{"compound": "CoGe2", "space_group": "I4/mcm, tetragonal", "method": "DFT-PBEsol", "density of states within about 0.4 eV of the Fermi energy [states/eV per atom]": 0.452}
{"compound": "Cd3HgSn4S4", "space_group": "Cm", "system": "+2% uniaxial strain along [001], other dimensions held", "method": "DFT-PBEsol", "density of states within about 0.4 eV of the Fermi energy [states/eV per atom]": 0.236, "energy relative to the unstrained structure [meV per atom]": 1.704, "uniaxial stress (tension positive) [GPa]": 1.046}
{"compound": "CdHgSe2", "space_group": "P4/mmm", "method": "DFT-PBEsol", "density of states within about 0.4 eV of the Fermi energy [states/eV per atom]": 0.318, "highest Gamma-point phonon wavenumber of the calculated cell [cm⁻¹]": 165.7}
{"compound": "C6MoSi2W3", "space_group": "P3m1, trigonal", "method": "PBEsol+SOC", "density of states within about 0.4 eV of the Fermi energy [states/eV per atom]": 0.486}